Calculated properties

## tungsten disilicide, surface step with line direction [001] on the (110) plane, C11b structure, unreconstructed, one layer high, from the vicinal (310) surface with terraces 4.5 Å wide
r²SCAN+rVV10 on rescaled PBEsol geometries results
remark: such dipoles came out smaller than the few measured ones
step dipole moment per repeat unit (positive when it reduces the work function): -0.492 D